Simulation summary

bare Al(111), Pt atom (in C8H13Pt; bonded to 7 C, and to Al of the surface) of the adsorbed product of the step Pt(MeCp)Me3 → Pt(MeCp)Me2* + Me*, coverage 0.91 per nm²
functional: RPBE ΔSCF on r2SCAN+rVV10 geometries
remark: not checked against measurements; the product may have lower forms; less sure for a transition metal in a compound
core-level Pt 4f7/2 binding-energy shift (relative to Pt bonded to 8 C in gaseous Pt(MeCp)Me3, after adding the adsorbate-free surface's work function): -2.09 eV

clean (100) surface of germanium with p(2×2) ordering of buckled dimers, Pt atom (bonded to 4 C, and to 2 Ge of the surface) of intact adsorbed Pt(MeCp)Me3, at a coverage of 0.78/nm²
functional: PBEsol ΔSCF on r2SCAN+rVV10 geometries
remark: not checked against measurements; partly dissociated, with a bond stretched by over 18%; at best metastable, as a reacted form is lower; less sure for a transition metal in a compound
core-level Pt 4f7/2 binding-energy shift (relative to Pt bonded to 8 C in gaseous Pt(MeCp)Me3): -1.35 eV